Calculated properties

| compound | space group | case | functional | remark | result |
|---|---|---|---|---|---|
| ordered BeGeAs0.5P1.5 | C2 | (100) surface, terminated by half a plane of AsP, with BeGe beneath, from the bulk band edges | HSE | - | ionization potential 5.78 eV |
| diamond cubic Si | Fd-3m | interstitial Co | r²SCAN with HSE06 band edges | - | unpaired electrons (charge +1) 2; unpaired electrons (charge 0) 1 |
| BaIn2P2 | P63/mmc | (0001) surface, ending in half a plane of Ba over P, from the bulk band edges | r²SCAN+rVV10 | The ionisation energy lies outside the usual range, so it may be wrong | ionization potential 1.17 eV |
| orthorhombic SnCa2 | - | point defect Li_Ca, Wyck. 4c, x/a = 0.16, y/b = 0.25, z/c = 0.57 | r²SCAN with HSE06 band edges | - | transition level above valence band (0/-1) 0.01 eV; transition level below conduction band (0/-1) 0.38 eV |
| WV2O8 | Cm | (010) surface, WV2O8-terminated, with WV2O8 beneath, from the bulk band edges | HSE | - | ionization potential 8.71 eV |
| BeZn3S4 | I-42m | point defect V_S | r²SCAN with HSE06 band edges | further charges may be stable | transition level above valence band (+2/0) 1.54 eV; transition level below conduction band (+2/0) 2.46 eV; transition level above valence band (0/-2) 3.38 eV; transition level below conduction band (0/-2) 0.62 eV |
| wurtzite GaN | P63mc | nearest-neighbor F_N–Sc_Ga pair | HSE | - | transition level above valence band (+2/0) 2.58 eV; transition level below conduction band (+2/0) 0.62 eV |
| 2H-AlN | - | nearest-neighbor Hf_Al–N_i pair | HSE | shallow levels aren't counted | highest stable charge 2 e; lowest stable charge -2 e |
| MgCl2·H2O | Pnma | (100) surface, Cl-terminated, with H beneath | r²SCAN+rVV10 | - | filled surface states above valence top 0.34 eV; empty surface states below conduction bottom 0.30 eV; tensile surface stress averaged over directions 0.2 N/m |
| KCl | - | chlorine diffusion via vacancies, rock-salt, charge state +1 | RPA+ on HSE06's orbitals | - | migration barrier (one hop, over the shortest distance, 4.45 Å) 0.73 eV |
| Mg7Sr6H26 | C2/m | (51-2) surface, terminated by half a plane of H, with H, H, half a plane of H and 2 H beneath, from the bulk band edges | HSE | - | electron affinity 1.71 eV |
| ordered Al2CSe0.5S0.5 | I-4 | (101) surface, terminated by half a plane of Se, with Al beneath, from the bulk band edges | r²SCAN | - | electron affinity 4.26 eV |
| GaAl3N4 | Pmn21 | Mg on Al's site, site 4b at 0.25 0.33 0.5 | r²SCAN with HSE06 band edges | further charges may be stable | unpaired electrons (charge 0) 1; unpaired electrons (charge -1) 0.00 |
| Fe9LaSi4 | I4/mcm | neutral point defect V_La, La-rich conditions | r²SCAN | - | unrelaxed formation energy 5.04 eV; change of net moment 1.1 μB |
| Sn4Ni3 | R-3m | neutral point defect V_Ni, 6c site (0, 0, 0.1), under Ni-rich conditions | r²SCAN | - | unrelaxed formation energy 1.11 eV; change of net moment 0.0 μB |
| SnBa3P3 | P21/c | - | r²SCAN+rVV10 | - | calculated least direct gap 1.04 eV; calculated band gap with spin-orbit coupling 1.03 eV |
| ordered Mg0.25Cd0.75Te | I-42m | point defect Te_Cd, Wyckoff position 4d (0, 0.5, 0.25) | r²SCAN+rVV10 with HSE06 band edges | - | emission width at 300 K (electron capture at charge +1) 0.38 eV |
| V2C | P-3m1 | dilute solid solution of phosphorus | r²SCAN | it replaces C | heat of solution at saturation 2.89 eV; change of volume 8.8 Å³ per solute atom |
| ZnGaInO4 | P2/m | nearest-neighbor W_In–V_In pair, ordered alloy structure | r²SCAN | - | binding energy (positive if they attract) (W_In(+2) + v_In(-3) → W_In–v_In(-1)) 2.84 eV |
| Hf2N2S | Immm | (011) surface, N-terminated, with Hf beneath, from the bulk band edges | r²SCAN | - | ionization potential 5.50 eV |
| TaRhSr2O6 | I4/m | point defect V_Rh | r²SCAN with HSE06 band edges | further charges may be stable | zero phonon line (electron capture at charge -2) 2.46 eV; relaxation energy (electron capture at charge -2) 0.45 eV; mean phonon energy (electron capture at charge -2) 84 meV; lower bound on the Huang Rhys factor (electron capture at charge -2) 5.3; classical barrier to nonradiative capture (electron capture at charge -2) 2.28 eV; emission peak if radiative (electron capture at charge -2) 2.02 eV |
| Fe4Ga | I4/m | (110) surface, ending in half a plane of Ga over Fe | r²SCAN | - | work function 4.54 eV |
| LiAsO3 | C2/c | (100) surface, terminated by half a plane of Li, with O beneath, from the bulk band edges | HSE | - | electron affinity 2.41 eV |
| Li4Ca2MgSi2N6 | C2/m | Eu on Ca's site | r²SCAN with HSE06 band edges | - | transition level above valence band (+1/0) 2.05 eV; transition level below conduction band (+1/0) 2.54 eV; transition level above valence band (0/-1) 4.43 eV; transition level below conduction band (0/-1) 0.16 eV |